Calculated properties

[MACE-MPA-0 (machine-learned potential)] hexagonal Fe2Ni7 (P-62m), neutral Fe vacancy defect (VFe), in the nickel-rich limit, using a cell of 27 atoms: formation enthalpy = 1.06 eV
[N12] trigonal PtSeTe (P-3m1), neutral Te antisite on the Se site (TeSe) (site 1 of 2), 36-atom supercell, elemental reference states (remark: doubtful: it includes the strain energy of another functional's geometry): formation enthalpy = -0.03 eV